According to r2SCAN, CoNiGe<sub>4</sub> (R-3m) (at 7.5 GPa) (remark: without LO-TO splitting) has a highest phonon wavenumber at q = 0 (without LO–TO splitting) of 273 1/cm. At the HISS+SOC level, SrLa<sub>2</sub>S<sub>2</sub>F<sub>4</sub> (I4/mmm) (remark: without LO-TO splitting) shows a highest phonon wavenumber at q = 0 (without LO–TO splitting) of 388 1/cm. According to HSE06, MgHg<sub>2</sub>ZnS<sub>4</sub> (R3m) (remark: without LO-TO splitting) has a highest phonon wavenumber at q = 0 (without LO–TO splitting) of 371 1/cm. According to HSE06, Ta<sub>2</sub>Si (I4/mcm) (+2.4% biaxial strain in the (110) plane) (remark: without LO-TO splitting) has a highest phonon wavenumber at q = 0 (without LO–TO splitting) of 425 1/cm.